Computed values

With r²SCAN, we obtain for InTlPt2 (#59) a bulk modulus of 115 GPa.
With r²SCAN, we obtain for HfSi2N4 (#166) a bulk modulus of 99 GPa.
Calculations on Nb4TiS4 (#12) with r²SCAN yield a bulk modulus of 131 GPa.
Calculations on TiAlRbO4 (#173) with r²SCAN+rVV10 yield a bulk modulus of 50 GPa.
With r²SCAN, we obtain for cubic perovskite HgCsF3 a bulk modulus of 60 GPa.
Calculations on AlMnLaSrO6 (#194) with r²SCAN+rVV10 yield a bulk modulus of 185 GPa.
With r²SCAN+rVV10, we obtain for SnAg2Ca6Te3 (#12) a bulk modulus of 34 GPa.
Calculations on Co4Ni16OsPt19 (I-4) with r²SCAN yield a bulk modulus of 226 GPa.
Calculations on Ca2Cs7H11 (#12) with r²SCAN+rVV10 yield a bulk modulus of 13 GPa.
With r²SCAN, we obtain for WNb11Ga3MnO36 (#1) a bulk modulus of 103 GPa.
With r²SCAN+rVV10, we obtain for In4Te3Se (#13) a bulk modulus of 52 GPa.
Calculations on Pd3Zr (#221) with GGA-PBEsol yield a bulk modulus of 197 GPa.